Calculated properties

HSE06 run on baddeleyite-type TiO₂, (001) face, t_film = 4.9 Å finished: electron affinity = 4.15 eV; vs measured: TiO2 (rutile, P42/mnm): electron affinity = 3.9 eV (approximate)
r²SCAN run on AgHF₂ (R3̄m), (101̄0) face, t_film = 6.7 Å finished: electron affinity = 5.49 eV
LDA run on LaOBiS₂ (P4/nmm), ultrathin sheet, 2 monolayers finished: electron affinity = 4.80 eV
PBE run on ordered MgSe₀.₂₅Te₀.₇₅ (P3m1), (112̄0) face, t_film = 11.3 Å finished: electron affinity = 3.36 eV
PBEsol+D3 run on GaSb, (110)-oriented film, ~9 Å thick, outermost Sb replaced by As finished: electron affinity = 3.98 eV
PBE run on HfZrPtS₆, neutral Hf on the Pt site in a sheet, 36-atom simulation cell finished: electron affinity = 5.17 eV
vdW-DF-cx run on γ-GaSe, ultrathin sheet, 3 monolayers finished: electron affinity = 3.79 eV; vs measured: GaSe (phase not stated): electron affinity = 3.35 eV
HSE06@PBE run on Sb₂S₃ (Pnma), ultrathin sheet, 1 ML finished: electron affinity = 3.95 eV
revTPSS run on AlTaO₄ (C2/c), (010) face, t_film = 15.0 Å finished: electron affinity = 3.84 eV
HSE06+D3(BJ) run on In₂AlAs₂Sb (Imm2), (100) face, t_film = 4.4 Å finished: electron affinity = 3.47 eV
PBE+D4 run on KNaTe (Pnma), (001) surface, 9.4 Å film finished: electron affinity = 1.74 eV
HSE06@PBE run on B6N3AsP2 (P31m), (10-10) surface, 13.0 Å film finished: electron affinity = 3.62 eV